1. gaseous MnBr(CO)4, name: bromotetracarbonylmanganese: ωB97M-V//ωB97X-D3(BJ) Mn 3d component of the MO emptied upon vertical ionization 62 %, Br 4p component of the MO emptied upon vertical ionization 25 %, O 2p component of the MO emptied upon vertical ionization 7 %, C 2p component of the MO emptied upon vertical ionization 4 %, √⟨r²⟩ of the orbital emptied upon vertical ionization 1.7 angstrom